{"formula": "Au2(SeO3)2(SeO4)", "sg": "Cmc21", "case": "(010) surface, ending in Au2Se2O4 over Se, from the bulk band edges", "xc": "HSE06", "VBM depth below vacuum [eV]": 8.5}
{"formula": "triclinic ordered Hf₀.₈₇₅Zr₀.₁₂₅O₂", "sg": "P1", "xc": "r2SCAN", "NN Hf–O separation [angstrom]": 2.03, "NN Zr–O separation [angstrom]": 2.04}